Computed values

Compound; Space group; Case; Method; Remark; Result; expt.
Ta₄Pd₅Au; Cmmm, no. 65; -; DFT-PBEsol; without LO-TO splitting; top optical phonon 205 cm⁻¹; -
SrHgF₄; P4/nmm, no. 129; SL with (m, n) = (2, 2); DFT (r2SCAN); -; energy of formation -2.9 eV per atom; -
alpha-HgS; -; -; DFT (LDA); -; calculated smallest direct gap 1.206 eV; band gap = 2.0 eV (hexagonal, 300 K)
HfSe₃; P2₁/m, no. 11; +1.5% axial strain along [010] at fixed cross-section; r²SCAN+D3(BJ); without LO-TO splitting; top optical phonon 294 cm⁻¹; unstrained HfSe3 (type B, P21/m): highest zone-centre phonon = 296 cm⁻¹ (Ag diatomic stretching mode, Raman scattering)